Compound, Symmetry, Case, Functional, Result
Fe2PtNi5, P4/mmm, -0.5% uniaxial strain parallel to [001], DFT-PBEsol, net magnetic moment 1.17 μB/atom
cubic perovskite cesium calcium chloride, Pm-3m, +3% biaxial strain parallel to (110), GW (G0W0@PBE), theoretical band gap 7.69 eV